Hf-substituted perovskite SrTiO₃ (3 Hf on Ti sites per 8 formula units), single quasi-random supercell, zero stress | HSE06 on r²SCAN+rVV10 geometries (remark: not checked against measurements) | energy with respect to 0.625 SrTiO₃ + 0.375 SrHfO₃ in their perovskite phases 67.9 meV per formula unit